First-principles data

crystal & space group & system & functional & remark & result \\
\hline
ZrMo2O8 & C2/m & interstitial O, in the growth that favours it most & r2SCAN+rVV10 with HSE06 band edges & - & ΔEf(q = +4) with the Fermi energy at the VBM -1.48 eV; ΔEf(q = +3) with the Fermi energy at the VBM -1.00 eV; ΔEf(q = +2) with the Fermi energy at the VBM -0.14 eV; ΔEf(q = +1) with the Fermi energy at the VBM 0.80 eV \\
silver tetrachloroaurate (AgAuCl4) & #15 & positive charge carriers (holes) & r2SCAN with spin–orbit coupling & The undoped crystal's own electrons and holes change the coefficient by 10 μV/K or more up to 10¹⁸ per cm³ at 600 K and up to 10¹⁹ at 900 K, and the second set's often at heavier doping and lower temperature too. Those values, of which some even have their sign reversed, hang on the gap, and on giving electrons and holes the same relaxation time. r2SCAN usually makes a gap too narrow. HSE06 gives these bands a gap of 1.83 eV & Seebeck coefficient at 900 K and a carrier concentration of 1e+18 cm⁻³ -141 μV K⁻¹ \\
Cu2CdSiSe2S2 & #42 & positive charge carriers (holes) & HSE06 with spin–orbit coupling & - & Seebeck coefficient at 900 K and a carrier concentration of 1e+18 cm⁻³ 789 μV K⁻¹; Seebeck coefficient at 900 K and a carrier concentration of 1e+19 cm⁻³ 591 μV K⁻¹; Seebeck coefficient at 900 K and a carrier concentration of 1e+20 cm⁻³ 395 μV K⁻¹; Seebeck coefficient at 900 K and a carrier concentration of 1e+21 cm⁻³ 209 μV K⁻¹ \\
a-Ca0.9La0.1O1.05 on GaN & - & - & r²SCAN & a learned potential made the glass & dielectric layer mass density 3.444 g/cc; insulator ε∞ 3.484 \\
Li8N2Se & #109 & O_N center, at the chemical potential limit most favorable to the defect & r2SCAN with HSE06 band edges & further charges may be stable & defect formation energy E^f for a mid-gap Fermi level 0.45 eV \\
Dy3AlC & Pm-3m & - & HSE & - & intrinsic electron or hole concentration at 600 K 1.5e+20 cm⁻³ \\
LaAuSb & P63/mmc & electrons & r2SCAN with spin–orbit coupling & The undoped crystal's own electrons and holes change the coefficient by 10 μV/K or more up to 10²⁰ per cm³ at 300 K, up to 10²⁰ at 600 K and up to 10²⁰ at 900 K, and the second set's often at heavier doping and lower temperature too. Those values, of which some even have their sign reversed, hang on the overlap, and on giving electrons and holes the same relaxation time. r2SCAN can close a real gap & Seebeck coefficient at 600 K and a carrier concentration of 1e+18 cm⁻³ 13 μV K⁻¹; Seebeck coefficient at 600 K and a carrier concentration of 1e+19 cm⁻³ 8 μV K⁻¹ \\
La4Fe3IrSi4 & P-4m2 & - & r²SCAN & - & electric field gradient (EFG) Vzz at iridium nuclei 1.92 ×10²¹ V/m²; asymmetry parameter of the electric field gradient at Ir 0.77; magnitude of the Ir quadrupole coupling constant 37.8 MHz; highest pure quadrupole resonance frequency of iridium 20.7 MHz \\
Hf2Co3Ir & #166 & 193Ir Mössbauer spectroscopy & r²SCAN & - & quadrupole splitting (QS) at the Ir site -3.41 mm/s; electric field gradient (EFG) Vzz at iridium nuclei -22.1 ×10²¹ V/m²; asymmetry parameter of the electric field gradient at Ir 0.00 \\
1T-hafnium(IV) selenide & #164 & Ta_Hf center & HSE & - & E(+/0) - E_VBM 0.77 eV; E_CBM - E(+/0) 0.41 eV \\
Sc3Au4Sn4 & Immm & - & r²SCAN & - & electric field gradient (EFG) Vzz at gold nuclei -7.72 ×10²¹ V/m²; asymmetry parameter of the electric field gradient at Au 0.06; magnitude of the Au quadrupole coupling constant 102 MHz; highest pure quadrupole resonance frequency of gold 51.1 MHz \\
RhPt4Cu4 & I4/mmm & - & r²SCAN & - & electric field gradient (EFG) Vzz at rhodium nuclei -1.13 ×10²¹ V/m²; electric field gradient (EFG) Vzz at platinum nuclei 5.22 ×10²¹ V/m²; asymmetry parameter of the electric field gradient at Pt 0.55 \\
La3FeAl3Si2 & #189 & - & r²SCAN & - & electric field gradient (EFG) Vzz at lanthanum nuclei 8.07 ×10²¹ V/m²; asymmetry parameter of the electric field gradient at La 0.34; magnitude of the La quadrupole coupling constant 40.2 MHz; highest pure quadrupole resonance frequency of lanthanum 8.52 MHz; electric field gradient (EFG) Vzz at iron nuclei -5.19 ×10²¹ V/m²; asymmetry parameter of the electric field gradient at Fe 0.53 \\
Ga2CrTe4 & #164 & - & r2SCAN with spin–orbit coupling & - & anisotropy field Ba 8.4 T \\
HBO2 & P21/c & holes & r2SCAN with spin–orbit coupling & The holes are so heavy that they may hop rather than move in bands, which the calculation assumes & maximum PF/τ at room temperature 6.8 ×10¹⁰ W/(m K² s); maximum PF/τ at 600 K 7.0 ×10¹⁰ W/(m K² s); maximum PF/τ at 900 K 7.1 ×10¹⁰ W/(m K² s) \\
VTe4 & P4/nbm & - & r2SCAN with spin–orbit coupling & - & Te orbital moment for magnetization along the c axis 0.000 Bohr magnetons; μ_orb of V (spins ∥ a) 0.013 Bohr magnetons; μ_orb of Te (spins ∥ a) 0.010 Bohr magnetons \\